{"compound": "niobium atom replacing tungsten in a free-standing 2H-WTe₂ monolayer", "method": "DFT-HSE06", "remark": "such sites, shapes and spins missed their lab check", "net spin magnetic moment (q = -1) [μB]": 0.0, "minimum Nb–Te distance for defect charge -1 [angstrom]": 2.76, "Bader (QTAIM) charge of the Nb atom, q = -1 [e]": 1.18}
{"compound": "wurtzite-structure GaN with 33.3% of its cation sites occupied by In", "system": "(0001) film, ε_xx = ε_yy = 0%, single SQS cell (Ga₃₂In₁₆N₄₈), single ferroelectric domain", "method": "DFT-PBEsol", "remark": "not checked against measurements", "elastic tensor component C11 [GPa]": 288, "elastic tensor component C12 [GPa]": 119, "elastic tensor component C13 [GPa]": 94, "elastic tensor component C33 [GPa]": 313, "elastic tensor component C44 [GPa]": 73}